Simulation summary

Within r2SCAN, CuPt2Mg3Y3 (P-62m, #189) (remark: metallic, and in good metals electrons carry most of the heat) is found to have a κel at 300 K from the Wiedemann–Franz relation of 20 W m-1 K-1, a bulk modulus divided by modulus of rigidity of 3.06, a longitudinal sound velocity of 4.11 km/s, a transverse sound velocity of 1.96 km/s, a vm of 2.21 km/s, a Debye temperature of 238 K and a minimum lattice contribution to the thermal conductivity of 0.58 W m-1 K-1.